Simulation summary

Hf4SnS3Se7 in #156, +1.6% strain along the [1-100] axis, no transverse cell relaxation / rev-vdW-DF2 / E(ε) − E(0) 2.195 meV atom⁻¹ / longitudinal stress in uniaxial tension (+) or compression (−) 1.884 GPa
HfS2Br2 in #12, +4.5% biaxial (001) strain at constant perpendicular cell length / HSE06+D3 / calculated E_g (direct) 2.583 eV / mean in-plane normal stress in the tension-positive convention 3.538 GPa
Mn3FeNi2 in #123 / vdW-DF-cx / calculated bandgap 0.00 eV
Lu2Rh5B4 in #69 / r2SCAN+SOC / density of states within about 0.4 eV of the Fermi energy 0.296 states/eV per atom
Sn2N2Se in #194 / DFT (LDA) / atomic volume 15.9 Å^3/atom
BaBi2Sc2O7 in #155 / DFT-r2SCAN / enthalpy of formation -2.53 eV per atom
MgCdAgInS4 in #8, [001], [010] shear strain component = +5.4% / HSEsol / strong-absorption edge at α = 10 × 10⁴ cm⁻¹ 3.725 eV / optical reflectance for 589 nm light 17.27 % / refractive index n (λ = 589 nm) 2.413 / Im(ñ) at 589 nm 0.138 / refractive index n (λ = 193 nm) 2.385 / Im(ñ) at 193 nm 1.379
ZrVSnSe6 in #156 / r2SCAN+rVV10 / density of states within about 0.2 eV of the Fermi energy 0.291 states/eV per atom / spin polarization near E_F 72.42 % / maximum local spin moment 1.555 μB
CaPbTe2 in #123 / TPSS / enthalpy of formation -1.08 eV per atom
RbCaRhF6 in F-43m / PET-MAD-S 1.6 (machine-learned potential) / enthalpy of formation -2.78 eV per atom
CrRu5 in #189 / PET-OMat-S (machine-learned potential) / G_VRH 155.3 GPa / Hill Young's modulus E_H 391.7 GPa / elastic modulus C11 469.9 GPa / elastic modulus C12 170.5 GPa / elastic modulus C13 160.5 GPa / elastic modulus C33 536.7 GPa
Sc3IrO in #167 / OFR2 / density of states within about 0.2 eV of the Fermi energy 1.005 states/eV per atom